DFT results

Crystal; Method; Remark; Result
RuSc gate on amorphous HfSiO₄; DFT (r2SCAN); a learned potential made the glass; "work function of the metal surface exposed by separating the interface 2.906 eV; work of adhesion Wad for rigid separation 2.598 J/m^2"
crystalline IrMo gate on amorphous Al₂O₃, with 4.5 interfacial O atoms per nm²; DFT (r2SCAN); a learned potential made the glass; "work function of the metal surface exposed by separating the interface 5.431 eV; work of adhesion Wad for rigid separation 1.807 J/m^2"
AlBa gate on amorphous HfO₂; DFT (r2SCAN); a learned potential made the glass; "work function of the metal surface exposed by separating the interface 2.343 eV; work of adhesion Wad for rigid separation 1.979 J/m^2"
crystalline Mo3WN4 on amorphous ZrO2; DFT (r2SCAN); a learned potential made the glass; "work function of the metal surface exposed by separating the interface 4.869 eV; work of adhesion Wad for rigid separation 2.929 J/m^2"
crystalline VZrC₂ gate on amorphous HfO₂, with 4.5 interfacial O atoms per nm²; DFT (r2SCAN); a learned potential made the glass; work function of the metal surface exposed by separating the interface 4.665 eV
BiNi gate on amorphous Al₂O₃; DFT (r2SCAN); a learned potential made the glass; "work function of the metal surface exposed by separating the interface 4.063 eV; work of adhesion Wad for rigid separation 0.130 J/m^2"
Mo3Nb on amorphous HfO2; DFT (r2SCAN); a learned potential made the glass; "work function of the metal surface exposed by separating the interface 3.889 eV; work of adhesion Wad for rigid separation 2.816 J/m^2"
crystalline Nb₃Al gate on amorphous Al₂O₃; DFT (r2SCAN); a learned potential made the glass; "work function of the metal surface exposed by separating the interface 4.289 eV; work of adhesion Wad for rigid separation 2.470 J/m^2"
CdMo gate on amorphous HfO₂; DFT (r2SCAN); a learned potential made the glass; "work function of the metal surface exposed by separating the interface 3.891 eV; work of adhesion Wad for rigid separation 0.870 J/m^2"
HfY gate on amorphous ZrO₂; DFT (r2SCAN); a learned potential made the glass; "work function of the metal surface exposed by separating the interface 3.159 eV; work of adhesion Wad for rigid separation 4.395 J/m^2"
largely disordered PtSc gate on amorphous HfO₂; DFT (r2SCAN); a learned potential made the glass; "work function of the metal surface exposed by separating the interface 3.206 eV; work of adhesion Wad for rigid separation 4.202 J/m^2"
NbRu on amorphous Al2O3; DFT (r2SCAN); a learned potential made the glass; "work function of the metal surface exposed by separating the interface 4.055 eV; work of adhesion Wad for rigid separation 2.169 J/m^2"
Zr₃Lu gate on amorphous HfO₂; DFT (r2SCAN); a learned potential made the glass; "work function of the metal surface exposed by separating the interface 3.182 eV; work of adhesion Wad for rigid separation 4.075 J/m^2"
crystalline Ti₃ZrN₄ gate on amorphous ZrO₂; DFT (r2SCAN); a learned potential made the glass; "work function of the metal surface exposed by separating the interface 2.639 eV; work of adhesion Wad for rigid separation 2.244 J/m^2"
crystalline ZrN on amorphous HfSiO4 with 2 O/nm² between them; DFT (r2SCAN); a learned potential made the glass; "work function of the metal surface exposed by separating the interface 4.295 eV; work of adhesion Wad for rigid separation 2.615 J/m^2"
crystalline Nb3Al on amorphous HfO2 with 2 O/nm² between them; DFT (r2SCAN); a learned potential made the glass; "work function of the metal surface exposed by separating the interface 4.463 eV; work of adhesion Wad for rigid separation 2.825 J/m^2"
crystalline Mo gate on amorphous HfO₂; DFT (r2SCAN); a learned potential made the glass; "work function of the metal surface exposed by separating the interface 4.636 eV; work of adhesion Wad for rigid separation 2.299 J/m^2"
crystalline Au on amorphous Al2O3; DFT (r2SCAN); a learned potential made the glass; "work function of the metal surface exposed by separating the interface 5.268 eV; work of adhesion Wad for rigid separation 0.455 J/m^2"
largely disordered Lu₃Nb gate on amorphous Al₂O₃, with 7 interfacial O atoms per nm²; DFT (r2SCAN); a learned potential made the glass; work function of the metal surface exposed by separating the interface 3.183 eV
Y3Ni on amorphous HfO2; DFT (r2SCAN); a learned potential made the glass; work function of the metal surface exposed by separating the interface 3.044 eV
MgW on amorphous Al2O3; DFT (r2SCAN); a learned potential made the glass; "work function of the metal surface exposed by separating the interface 3.434 eV; work of adhesion Wad for rigid separation 1.738 J/m^2"
crystalline Nb₃AlN₄ gate on amorphous ZrO₂, with 2 interfacial O atoms per nm²; DFT (r2SCAN); a learned potential made the glass; "work function of the metal surface exposed by separating the interface 4.506 eV; work of adhesion Wad for rigid separation 3.253 J/m^2"
AlRe gate on amorphous Al₂O₃; DFT (r2SCAN); a learned potential made the glass; "work function of the metal surface exposed by separating the interface 4.118 eV; work of adhesion Wad for rigid separation 1.857 J/m^2"
crystalline W₃HfN₄ gate on amorphous HfO₂, with 4.5 interfacial O atoms per nm²; DFT (r2SCAN); a learned potential made the glass; work function of the metal surface exposed by separating the interface 5.876 eV
crystalline MoC gate on amorphous HfO₂; DFT (r2SCAN); a learned potential made the glass; "work function of the metal surface exposed by separating the interface 4.194 eV; work of adhesion Wad for rigid separation 1.240 J/m^2"
Sb₃Ir gate on amorphous Al₂O₃; DFT (r2SCAN); a learned potential made the glass; "work function of the metal surface exposed by separating the interface 4.466 eV; work of adhesion Wad for rigid separation 0.202 J/m^2"
crystalline Zr₃WN₄ gate on amorphous HfO₂, with 2 interfacial O atoms per nm²; DFT (r2SCAN); a learned potential made the glass; "work function of the metal surface exposed by separating the interface 4.557 eV; work of adhesion Wad for rigid separation 4.101 J/m^2"
largely disordered NiSc gate on amorphous HfO₂, with 2 interfacial O atoms per nm²; DFT (r2SCAN); a learned potential made the glass; "work function of the metal surface exposed by separating the interface 3.481 eV; work of adhesion Wad for rigid separation 4.155 J/m^2"
Be3In on amorphous ZrO2; DFT (r2SCAN); a learned potential made the glass; "work function of the metal surface exposed by separating the interface 4.103 eV; work of adhesion Wad for rigid separation 2.440 J/m^2"
crystalline Ni on amorphous HfSiO4 with 7 O/nm² between them; DFT (r2SCAN); a learned potential made the glass; "work function of the metal surface exposed by separating the interface 6.357 eV; work of adhesion Wad for rigid separation 1.359 J/m^2"
crystalline Hf₃ZrC₄ gate on amorphous Al₂O₃, with 2 interfacial O atoms per nm²; DFT (r2SCAN); a learned potential made the glass; "work function of the metal surface exposed by separating the interface 5.186 eV; work of adhesion Wad for rigid separation 2.572 J/m^2"
largely disordered IrZr gate on amorphous ZrO₂; DFT (r2SCAN); a learned potential made the glass; "work function of the metal surface exposed by separating the interface 3.459 eV; work of adhesion Wad for rigid separation 4.985 J/m^2"